Simulation summary

compound & symmetry & case & theory & result \\
\hline
rhombohedral TlY2GaS4 & R-3m & - & a calculation of effective masses (r2SCAN on HSE06's structure, without spin-orbit coupling) & hole mass in the lightest direction 0.23 mₑ; hole mass in the heaviest direction 0.54 mₑ; holes' distance to the next band at their edge 1.48 eV; electrons' least distance to the next band, among the states near their edge 0.05 eV; holes' least distance to the next band, among the states near their edge 1.30 eV \\
tetragonal ThPa4Co5Sn5 & I-4 & - & r²SCAN & volume 21.6 Å³/atom \\
CsRhSb & P4/nmm & - & r²SCAN & phonon-limited resistivity at 300 K 41.5 μΩ cm \\
hexagonal Ba2CuAsF2 & P63/mmc & - & r²SCAN & energy of formation -2.52 eV/atom \\
monoclinic FePtP6 & C2/m & - & r²SCAN & net moment 0.00 μB/atom \\
CdSn5P4 & I4/m & wavelength: 532, thickness: 10 & PBEsol, from the optical spectrum & plasma energy of the free electrons 5.12 eV \\
rhombohedral Tl6WO12 & R-3 & - & HSE06 & calculated least direct gap 1.37 eV \\
orthorhombic SrIrSn2 & Cmcm & - & r²SCAN & resistivity at 300 K of a square wire 8 nm wide in r2SCAN 32.5 μΩ cm \\